- Ge(100)-(2×1), with one Cl on each dimer atom, etch step (*Ge)GeCl3 + Br(g) → *Ge• + GeBrCl3(g) (Br• breaking the last Ge-Ge back bond; once the site has reacted with 2 Cl2), 1.28 nm² cell: transition-state theory on HSE06-D3(BJ)//r2SCAN+rVV10 (remark: this method missed its lab check on barriers; includes the strain of a crowded layer; semilocal DFT tends to lower or remove radicals' barriers; without the halogen atom's spin-orbit coupling) log10 of the rate of crossing the barrier in s⁻¹ (from the gas at 1 Torr, per free site, 25 °C) -1.0, log10 of the rate of crossing the barrier in s⁻¹ (from the gas at 1 Torr, per free site, 250 °C) 1.1, log10 of the rate of crossing the barrier in s⁻¹ (from the gas at 1 Torr, per free site, 600 °C) 2.4
- amorphous indium zinc oxide with an atomic In:Zn ratio of 2:1, O atom (bonded to 2 In and 2 Zn; 3.50 Å from the defect) at an O vacancy (charge 0; the missing O was bonded to 1 In and 3 Zn; nearest metals Zn at 1.9 Å, In at 2.2 Å, Zn at 2.3 Å, Zn at 2.3 Å and In at 3.3 Å): HSE06 on r2SCAN geometries (remark: such values missed their lab check; a learned potential made the glass; includes a lasting rearrangement of the glass) quadrupole coupling C_Q of ¹⁷O 2.30 MHz
- m-zirconium oxide, Sc_Zr, net spin 2 μB at charge +1 and 1 μB at charge 0, in a metastable form at charge 0: HSE (remark: the same atoms are lower as another defect; the host also self-traps holes; from an extrapolated curve; such barriers missed their lab check, and real ones can be far lower) classical capture barrier from the configuration-coordinate curves (hole capture at charge 0) 0.11 eV, Marcus capture barrier (hole capture at charge 0) 0.10 eV
- wurtzite ZnO (P63mc), interstitial S, in the lowest form on its migration path: HSE (remark: a rival form or path lies close; not checked against measurements) relaxation volume (charge 0) 18.3 Å³
- CH₃CH₂CH₂CH₃ adsorbed on the Al/Ru-terminated RuAl(110) surface: optB88-vdW//rev-vdW-DF2 (remark: the same calculation in rev-vdW-DF2 missed its lab check on binding energies) harmonic free energy of adsorption at 10 Pa (200 °C) 0.41 eV, harmonic free energy of adsorption at 10 Pa (300 °C) 0.64 eV, harmonic free energy of adsorption at 10 Pa (400 °C) 0.87 eV
- ferroelectric Pca21-phase Hf₀.₅Zr₀.₅O₂ with uncompensated V_O (1.56% of O sites), (001) film at +2% biaxial strain, one quasi-random Hf16Zr16O63 cell, uniform polarization reversal with oxygen crossing the cation planes, through Pbcm: HSE06 on r2SCAN+rVV10 geometries (remark: not checked against measurements) switching barrier 179.6 meV per formula unit
- gaseous Co(CO)2(NO)(SMe2), name: dicarbonyl(dimethyl sulfide)(nitrosyl)cobalt: binary-encounter-Bethe (BEB) theory on G0W0 levels//ωB97X-D3(BJ) (remark: not checked against measurements; spin-contaminated) peak total electron-impact ionization cross section 23.1 Å², electron energy at the peak of the ionization cross section 89 eV
- oxygen interstitial close to the amorphous Al₂O₃/amorphous InGaZn₄O₇ interface, 6.4 Å into the amorphous InGaZn4O7 from interface 2, bonded to 3 In at charge 0, bonded to 3 In at charge -2, Fermi level at the VBM of amorphous InGaZn4O7, against O2 molecules: HSE (remark: one site in one model; the defect moves or rebonds away from this site; not checked against measurements) formation energy (charge 0) 0.83 eV
- ceria (CeO2) (Fm-3m), Li on Ce's site: r²SCAN distance from the Li atom to its nearest neighbour, O (charge +1) 1.98 Å, displacement of the Li atom from the lattice site (charge +1) 0.73 Å, distance from the Li atom to its nearest neighbour, O (charge 0) 1.99 Å, displacement of the Li atom from the lattice site (charge 0) 0.56 Å, distance from the Li atom to its nearest neighbour, O (charge -3) 2.42 Å, displacement of the Li atom from the lattice site (charge -3) 0.04 Å
- HO₂⁻ cleavage of the Si–N bond in Si(NH₂)F₂–N(SiH₃)₂ (Si3N4 cluster model) in aqueous solution, without O–O bond scission, 3 further explicit waters, etchant at 1 mol/L, associative path: ωB97M-V/C-PCM//B3LYP-D4 (remark: this method missed its lab check; the change with temperature is unreliable; probably overstates the barrier, as another protonated group would leave first; ωB97M-V's Si-N barriers are far below those from measured etch rates) log10 of the Eyring rate per bond in s⁻¹ (80 °C, 1 mol/L of etchant) 4.5
- surface reaction SiF(CH₃)₂_ads → SiFCH₃_ads + CH₃_ads over Pt(111): harmonic transition-state theory on r2SCAN+rVV10//rev-vdW-DF2 (remark: the same calculation in rev-vdW-DF2 missed its lab check on barriers) log10 of the forward rate constant in s⁻¹ (200 °C) 8.6, log10 of the forward rate constant in s⁻¹ (300 °C) 9.2, log10 of the forward rate constant in s⁻¹ (400 °C) 9.7, log10 of the backward rate constant in s⁻¹ (300 °C, per site at unit coverages) 3.0
- In_Ti in a-TiB₂, mean over sites: RPBE on r2SCAN geometries (remark: not checked against measurements; a learned potential made the glass; sites were chosen for an easy hop of the host's atom) barrier to hop into a neighbouring Ti vacancy 0.86 eV
- amorphous mixed oxide of indium, gallium and zinc in the atomic proportions 1:3:6, O atom (bonded to 1 In, 1 Ga and 2 Zn; 3.39 Å from the defect) at interstitial H (charge -1; as H on metal; nearest metals Zn at 1.6 Å, Zn at 1.7 Å, Zn at 2.9 Å, Zn at 3.1 Å and Zn at 3.2 Å): LAK on r2SCAN geometries (remark: such values missed their lab check; a learned potential made the glass; usually not the lowest form at this charge; includes a lasting rearrangement of the glass) quadrupole coupling C_Q of ¹⁷O -1.74 MHz
- uncoated TiN(100) substrate, ordered monolayer of the carboxylic acid C12H22O2 (R-COOH → RCOO* + ½ H2, R = undec-10-enyl), 3.74 molecules per nm², 1 per cell: optB88-vdW on rev-vdW-DF2 geometries (remark: not checked against measurements; noisy by about 0.05 eV) work function of the uncoated surface 3.20 eV
- hydroxylated Al₂O₃(0001) of the α phase, with 15.3 bridging OH groups per nm², reaction O-H* + Si(NCO)4 → O-Si(NCO)3* + HNCO (first ligand exchange), 1.37 nm² cell: RPBE//r2SCAN+rVV10 (remark: not checked against measurements) adsorption energy before reaction (negative if bound) 0.33 eV, reaction energy (from the separated reactants to the separated products) 0.38 eV, reaction energy (from the separated reactants to the separated products, at the best site found) 0.36 eV, reaction energy (from the separated reactants to the adsorbed products, before desorption) 0.43 eV, desorption energy of the gaseous product -0.05 eV
- GaN:As (P63mc, [As] = 1.2×10²¹ cm⁻³, 2.78% of N sites), periodic array of neutral dopants, at the undoped r2SCAN lattice, no spin-orbit coupling: TASK on r2SCAN geometries (remark: not checked against measurements) band velocity relative to the undoped band's (corrected for the array's band folding, conduction band, at the level that one electron per dopant would reach) 0.99, spectral weight kept by the unfolded band (conduction band, at the level that one electron per dopant would reach) 94 %, share of the band on As (conduction band, at the level that one electron per dopant would reach) 0.7 %, share of the band on the replaced atom before doping (conduction band, at the level that one electron per dopant would reach) 1.8 %